Computed values

Measurements on GeO2 (amorphous) find a formation enthalpy of -128.4 kcal/mol (298 K).
Q: What does GGA-PBE give for alpha-cristobalite GeO₂ (P4₁2₁2)?
A: The energy of formation is -1.42 eV per atom.

Task: estimate the RPBE result for tetragonal ordered CdS₀.₅Se₀.₅ (P4/mmm) (remark: doubtful: it includes the strain energy of another functional's geometry).
Answer: energy of formation -0.42 eV per atom

Q: What does r2SCAN meta-GGA give for tetragonal RuTiSn₂Ba₄O₁₂ (I4/mmm) (remark: doubtful: it includes the strain energy of another functional's geometry)?
A: The energy of formation is -2.60 eV per atom.

Task: estimate the GGA-PBEsol result for monoclinic AsPNb₂O₈ (Pc).
Answer: energy of formation -2.17 eV per atom

Q: What does PBE+D3(BJ) give for a sheet of LiOH (P4/nmm) (1 layer)?
A: The energy of formation is -1.55 eV per atom.

Task: estimate the GGA-PBEsol result for cubic SnCsBr₃ (Pm3̄m).
Answer: energy of formation -1.35 eV per atom

Q: What does GGA-PBEsol give for WSnS4 (Imma)?
A: The energy of formation is -0.48 eV per atom.

Task: estimate the PBE+D3 result for trigonal Cd₂CaP₂ (P3̄m1) (remark: doubtful: it includes the strain energy of another functional's geometry).
Answer: energy of formation -0.63 eV per atom

Q: What does GGA-PBE give for monoclinic ordered Ge₀.₇₅Si₀.₂₅O₂ (C2/m) (remark: doubtful: it includes the strain energy of another functional's geometry)?
A: The energy of formation is -1.81 eV per atom.

In the lab, WB (I41/amd) shows a formation enthalpy of -63 kJ/mol (α, tetragonal Bg α-MoB-type, 298 K).
Q: What does PET-OMat-S (machine-learned potential) give for MoB-type WB?
A: The energy of formation is -0.35 eV per atom.

Task: estimate the GGA-PBEsol result for trigonal VAlTi₈C₃N₃ (P3m1) (remark: doubtful: it includes the strain energy of another functional's geometry).
Answer: energy of formation -1.14 eV per atom

Q: What does DFT-LDA give for cubic PtAlMo₆ (Pm3̄)?
A: The energy of formation is -0.20 eV per atom.

Task: estimate the PET-OMat-S+D3(BJ) (machine-learned potential) result for trigonal Sn₃GeS₄Se₄ (P3m1).
Answer: energy of formation -0.38 eV per atom

Q: What does MACE-MPA-0 (machine-learned potential) give for ZrTaNbN3 (Cm)?
A: The energy of formation is -1.29 eV per atom.

Q: What does SevenNet-l3i5 (machine-learned potential) give for orthorhombic Li₂GeO₃ (Cmc2₁)?
A: The energy of formation is -1.98 eV per atom.

Q: What does GGA-PBE give for hexagonal Nb₅TaN₆ (P6̄) (remark: doubtful: it includes the strain energy of another functional's geometry)?
A: The energy of formation is -1.17 eV per atom.

Q: What does vdW-DF-cx give for a free-standing 2D crystal of monoclinic NbVSe₄ (P2/m) (1 monolayer) (remark: doubtful: it includes the strain energy of another functional's geometry)?
A: The energy of formation is -0.70 eV per atom.

Q: What does PET-OMAD-S+D3(BJ) (machine-learned potential) give for monoclinic W₃S₄Se₂ (Cm)?
A: The energy of formation is -0.87 eV per atom.

Task: estimate the DFT-LDA result for CsPt2Se3 (R-3m) (remark: doubtful: it includes the strain energy of another functional's geometry).
Answer: energy of formation -0.65 eV per atom

Task: estimate the MACE-MPA-0 (machine-learned potential) result for hexagonal PdSe (P6₃/mmc).
Answer: energy of formation -0.26 eV per atom

Q: What does PET-OMat-S+D3(BJ) (machine-learned potential) give for Td-IrTaTe₄?
A: The energy of formation is -0.35 eV per atom.

Task: estimate the DFT-LDA result for Mg10AlIn3 (Cm) (remark: doubtful: it includes the strain energy of another functional's geometry).
Answer: energy of formation -0.06 eV per atom

Task: estimate the WC result for D023-Ga₃Zr (remark: doubtful: it includes the strain energy of another functional's geometry).
Answer: energy of formation -0.53 eV per atom

Task: estimate the SevenNet-l3i5+D3(BJ) (machine-learned potential) result for orthorhombic CdLi₅NaBr₈ (Immm).
Answer: energy of formation -1.61 eV per atom